DFT results

VSiC2 (P3m1), Al substituting for Si (Al_Si), substitution level 1/9 by PBE -> unit-cell parameter a 3.146 Å, cell length c 5.235 Å, average distance from the impurity site to the 4 nearest atoms 2.016 Å, relative change in mean atomic volume 0.746 %
Bi3SbTe6 (Cm), isolated sheet, 2 layers thick by HSE06@PBE -> calculated smallest valence-to-conduction band gap at the same k-point 0.805 eV